Calculated properties

compound & space group & measured & functional & result \\
\hline
CsScBr$_{4}$ & I4$_{1}$/a, no. 88 & - & DFT-PBE & theoretical density 3.06 g cm⁻³; energy above the lowest-energy combination of other phases 58 meV per atom; cohesive energy (E$_{coh}$) 3.49 eV per atom \\
LaMnO3 & Pm-3m & LaMnO3 (Pnma): density 6.57 g/cm³; LaMnO3 (perovskite, Pnma): cohesive energy 6.084 eV per atom & DFT-r2SCAN & theoretical density 6.78 g cm⁻³; energy above the lowest-energy combination of other phases 43 meV per atom; cohesive energy (E$_{coh}$) 6.10 eV per atom; electronic density of states at the Fermi level N(E$_{F}$) 0.10 per eV per atom \\
SrMn$_{2}$Si$_{2}$ & I4/mmm, no. 139 & - & DFT-PBE & theoretical density 4.73 g cm⁻³; energy above the lowest-energy combination of other phases 82 meV per atom; cohesive energy (E$_{coh}$) 4.03 eV per atom; electronic density of states at the Fermi level N(E$_{F}$) 0.45 per eV per atom \\
SnIr$_{2}$Se$_{5}$ & P2/m, no. 10 & - & r2SCAN+rVV10 & theoretical density 8.36 g cm⁻³; energy above the lowest-energy combination of other phases -23 meV per atom; cohesive energy (E$_{coh}$) 4.48 eV per atom \\
AcTh$_{2}$PS$_{4}$ & P2$_{1}$2$_{1}$2$_{1}$, no. 19 & - & r2SCAN+rVV10 & theoretical density 7.25 g cm⁻³; energy above the lowest-energy combination of other phases 40 meV per atom; cohesive energy (E$_{coh}$) 6.29 eV per atom \\
K4O3 & P4/mbm & - & DFT-PBE & theoretical density 2.28 g cm⁻³; energy above the lowest-energy combination of other phases 22 meV per atom; cohesive energy (E$_{coh}$) 2.85 eV per atom \\
TlYTe$_{2}$ & R$\bar{3}$m, no. 166 & density 6.49 g/cm³ (α-NaFeO2 type, X-ray density) & r2SCAN+rVV10 & theoretical density 6.65 g cm⁻³; energy above the lowest-energy combination of other phases -54 meV per atom; cohesive energy (E$_{coh}$) 4.15 eV per atom \\
K$_{3}$Li$_{3}$As$_{2}$ & R$\bar{3}$m, no. 166 & - & DFT-r2SCAN & theoretical density 2.11 g cm⁻³; energy above the lowest-energy combination of other phases 35 meV per atom; cohesive energy (E$_{coh}$) 2.25 eV per atom \\
α-Al$_{2}$O$_{3}$ & - & density 3.99 g/cm³ (corundum, ruby), cohesive energy 6.38 eV per atom (rhombohedral, atomization enthalpy at 298 K, thermochemical cycle) & DFT-r2SCAN & theoretical density 3.99 g cm⁻³; cohesive energy (E$_{coh}$) 6.45 eV per atom \\
Li$_{5}$C$_{3}$S$_{2}$ & P$\bar{3}$m1, no. 164 & - & DFT-PBE & theoretical density 1.40 g cm⁻³; energy above the lowest-energy combination of other phases 111 meV per atom; cohesive energy (E$_{coh}$) 4.48 eV per atom; electronic density of states at the Fermi level N(E$_{F}$) 0.16 per eV per atom \\
K4Te2(CO3) & P-3m1 & - & DFT-r2SCAN & theoretical density 2.89 g cm⁻³; energy above the lowest-energy combination of other phases 15 meV per atom; cohesive energy (E$_{coh}$) 3.95 eV per atom \\
PaOF$_{3}$ & Pnma, no. 62 & - & r2SCAN+rVV10 & theoretical density 6.25 g cm⁻³; cohesive energy (E$_{coh}$) 6.41 eV per atom \\
CrOF & Pmmn, no. 59 & - & r2SCAN+rVV10 & theoretical density 4.51 g cm⁻³; energy above the lowest-energy combination of other phases 49 meV per atom; cohesive energy (E$_{coh}$) 5.22 eV per atom \\
Cs$_{3}$As$_{7}$ & P2$_{1}$/m, no. 11 & - & DFT-PBEsol & theoretical density 4.06 g cm⁻³ \\
Ca$_{2}$Ni$_{3}$F$_{12}$ & R$\bar{3}$, no. 148 & - & r2SCAN+U & theoretical density 3.71 g cm⁻³; energy above the lowest-energy combination of other phases 10 meV per atom \\
La$_{5}$Pb$_{3}$I & P6$_{3}$/mcm, no. 193 & - & DFT-r2SCAN & theoretical density 7.89 g cm⁻³; energy above the lowest-energy combination of other phases -12 meV per atom; cohesive energy (E$_{coh}$) 4.22 eV per atom; electronic density of states at the Fermi level N(E$_{F}$) 0.43 per eV per atom \\
Rb$_{2}$CoSe$_{2}$ & Ibam, no. 72 & - & r2SCAN+rVV10 & theoretical density 4.16 g cm⁻³; energy above the lowest-energy combination of other phases -50 meV per atom; cohesive energy (E$_{coh}$) 3.40 eV per atom \\
LaTh$_{2}$H$_{6}$ & I4/mmm, no. 139 & - & r2SCAN+rVV10 & theoretical density 8.04 g cm⁻³; cohesive energy (E$_{coh}$) 4.11 eV per atom; electronic density of states at the Fermi level N(E$_{F}$) 0.201 per eV per atom \\
LiBeN & P2$_{1}$/c, no. 14 & - & r2SCAN+rVV10 & theoretical density 2.11 g cm⁻³; energy above the lowest-energy combination of other phases 43 meV per atom; cohesive energy (E$_{coh}$) 4.41 eV per atom \\
Ni21Ge2B6 & Fm-3m & - & DFT-r2SCAN & theoretical density 8.59 g cm⁻³; energy above the lowest-energy combination of other phases -5 meV per atom; cohesive energy (E$_{coh}$) 5.18 eV per atom; electronic density of states at the Fermi level N(E$_{F}$) 0.56 per eV per atom \\
NbNiB & P$\bar{6}$2m, no. 189 & - & DFT-r2SCAN & theoretical density 8.18 g cm⁻³; cohesive energy (E$_{coh}$) 6.31 eV per atom; electronic density of states at the Fermi level N(E$_{F}$) 0.31 per eV per atom \\
Cs$_{2}$AgNbS$_{4}$ & Fddd, no. 70 & - & r2SCAN+rVV10 & theoretical density 3.95 g cm⁻³; energy above the lowest-energy combination of other phases 12 meV per atom; cohesive energy (E$_{coh}$) 4.20 eV per atom \\
CaBeAsH & P3m1, no. 156 & - & r2SCAN+rVV10 & theoretical density 3.60 g cm⁻³; energy above the lowest-energy combination of other phases -103 meV per atom; cohesive energy (E$_{coh}$) 3.75 eV per atom \\
MgIr$_{3}$B$_{2}$ & P6/mmm, no. 191 & - & DFT-r2SCAN & theoretical density 13.14 g cm⁻³; energy above the lowest-energy combination of other phases 94 meV per atom; cohesive energy (E$_{coh}$) 6.25 eV per atom; electronic density of states at the Fermi level N(E$_{F}$) 0.17 per eV per atom \\
FeIr2B & Pnma & - & DFT-r2SCAN & theoretical density 15.83 g cm⁻³; energy above the lowest-energy combination of other phases 108 meV per atom; cohesive energy (E$_{coh}$) 6.40 eV per atom; electronic density of states at the Fermi level N(E$_{F}$) 0.56 per eV per atom \\
ZnBeSi$_{2}$O$_{6}$ & C222, no. 21 & - & DFT-r2SCAN & theoretical density 3.06 g cm⁻³; energy above the lowest-energy combination of other phases 31 meV per atom; cohesive energy (E$_{coh}$) 5.89 eV per atom \\
BaCaSi & Pnma, no. 62 & - & DFT-r2SCAN & theoretical density 3.44 g cm⁻³; energy above the lowest-energy combination of other phases -39 meV per atom; cohesive energy (E$_{coh}$) 3.46 eV per atom \\
KC$_{6}$F & P$\bar{6}$m2, no. 187 & - & r2SCAN+rVV10 & theoretical density 2.25 g cm⁻³; energy above the lowest-energy combination of other phases 74 meV per atom; cohesive energy (E$_{coh}$) 6.68 eV per atom \\
NiIn$_{2}$S$_{4}$ & P$\bar{3}$m1, no. 164 & NiIn2S4 (spinel, Fd-3m): density 4.71 g/cm³ (298 K) & DFT-r2SCAN & theoretical density 4.30 g cm⁻³; cohesive energy (E$_{coh}$) 3.68 eV per atom \\
Pd3Hg3Pb4 & Im-3m & - & DFT-r2SCAN & theoretical density 12.36 g cm⁻³; energy above the lowest-energy combination of other phases 11 meV per atom; cohesive energy (E$_{coh}$) 2.68 eV per atom; electronic density of states at the Fermi level N(E$_{F}$) 0.31 per eV per atom \\
MnCoBe$_{2}$ & Fm$\bar{3}$m, no. 225 & - & DFT-r2SCAN & theoretical density 5.87 g cm⁻³; cohesive energy (E$_{coh}$) 4.11 eV per atom; electronic density of states at the Fermi level N(E$_{F}$) 0.39 per eV per atom \\
HfTi$_{2}$C$_{2}$ & C2/m, no. 12 & - & DFT-r2SCAN & theoretical density 7.56 g cm⁻³; cohesive energy (E$_{coh}$) 7.07 eV per atom; electronic density of states at the Fermi level N(E$_{F}$) 0.387 per eV per atom \\